Computed values

Within r²SCAN, orthorhombic CoCuO₄ (No. 65) (same cell size and shape as IrCuO₄) is found to have a bulk modulus K of 110 GPa.
Within rVV10, triclinic C₁₈H₁₀S₄ (No. 2) (remark: doubtful: the cell isn't fully relaxed) is found to have a bulk modulus K of 15 GPa.
orthorhombic TiTaNi₂Al₄ (No. 25) was studied in PBEsol, where its bulk modulus K equals 147 GPa.
Within LDA, Li (I4/mmm) is found to have a bulk modulus K of 15 GPa. When Li (phase not stated) is measured, the bulk modulus is 12 GPa (single crystal, 195 K, single-crystal elastic constants).